Computed values

A two-dimensional structure of BiLaO2I2 was studied in PBE (remark: doubtful), where its ionization energy equals 6.43 eV.